- Sn2Bi2Te2S3 (space group Cm): SevenNet-l3i5 (machine-learned potential) highest zone-center phonon frequency of the computed cell 211.8 cm^-1
- CsNaLiF3 (space group I4mm): r2SCAN+D3(BJ)-ATM highest zone-center phonon frequency of the computed cell 492.0 cm^-1
- KAlO2 (space group I-42d): r2SCAN+D3(BJ) highest zone-center phonon frequency of the computed cell 867.3 cm^-1
- NaLi3Be2TeS3 (space group Cm): PET-MAD-S 1.6 (machine-learned potential) highest zone-center phonon frequency of the computed cell 609.2 cm^-1
- BaCa4Cd (space group P4/mmm): MACE-MPA-0 (machine-learned potential) highest zone-center phonon frequency of the computed cell 146.9 cm^-1
- Rb6Cl2IBr3 (space group C2): DFT (r2SCAN) highest zone-center phonon frequency of the computed cell 122.8 cm^-1, excess enthalpy over a mechanical mixture of Immm Rb3ClBr2 and Immm Rb3ClI2 3.569 meV per atom
- CdMg2S3 (space group P3m1): DFT (r2SCAN) highest zone-center phonon frequency of the computed cell 377.7 cm^-1
- Sr3Sc4O9 (space group R-3m): hybrid DFT (HSE06) highest zone-center phonon frequency of the computed cell 781.1 cm^-1
- Cs4Br3I (space group Cmmm): DFT (r2SCAN) highest zone-center phonon frequency of the computed cell 79.79 cm^-1
- Rb2YScSe2S2 (space group P2/m): hybrid DFT (HSE06) highest zone-center phonon frequency of the computed cell 277.4 cm^-1, excess enthalpy over a mechanical mixture of P2/m Rb2YScSe4 and P2/m Rb2YScS4 4.921 meV per atom
- SbTaO4 (space group Pnc2): MACE-MPA-0+D3(BJ) (machine-learned potential) highest zone-center phonon frequency of the computed cell 790.4 cm^-1
- 2H-InAs: BEEF-vdW highest zone-center phonon frequency of the computed cell 205.0 cm^-1